Computed values

At the r2SCAN meta-GGA level, Heusler InPd₂Mn ((001) plane strained biaxially by +0.75%) shows a density of states within about 0.2 eV of the Fermi level of 0.410 states/eV per atom, a mean Fermi velocity of 8.558 10⁵ m/s, a spin polarisation near the Fermi level of -17.73 %, a largest spin moment on one atom of 4.314 μB, an energy relative to the unstrained cell of 0.227 meV/atom and a mean in-plane stress, positive in tension of 0.365 GPa. Experiment gives unstrained InPd2Mn (cubic, Fm-3m) an ordered moment of 4.3 μB (for Mn, 4.2 K).